DFT results

We ran HSE06 ΔSCF on r²SCAN+rVV10 geometries on a C atom (in C6H18N3Zr; bonded to 3 H and N; one of 6 alike) of the adsorbed product of the step O-H* + Zr(NMe2)4 → O-Zr(NMe2)3* + HNMe2 on amorphous HfO2 with 6.7 OH per nm² (coverage 0.84 per nm²) (remark: its lab check passed, but had no case like this; one small patch, and a learned potential made the glass; the product may have lower forms) and found that its C 1s core-level binding energy (CLBE, from the surface's pre-adsorption vacuum level, aligned to one measured peak) is 289.67 eV.

We ran PBEsol ΔSCF on r²SCAN+rVV10 geometries on a C atom (in C4H11N2Zr; bonded to 2 H, N and Zr, and to Zr of the surface) of the adsorbed product of the step O-Zr(NMe2)3* → O-Zr(NMe2)(NMeCH2)* + HNMe2 (earlier: Zr(NMe2)4 binds at O-H and loses NMe2 as HNMe2) on (-111)-oriented monoclinic ZrO2 after surface hydroxylation (4.5 × 10¹⁴ OH/cm² in bridging sites) (coverage 0.75 × 10¹⁴ cm⁻²) (remark: its lab check passed, but had no case like this; the product may have lower forms) and found that its C 1s core-level binding energy (CLBE, from the surface's pre-adsorption vacuum level, aligned to one measured peak) is 288.65 eV.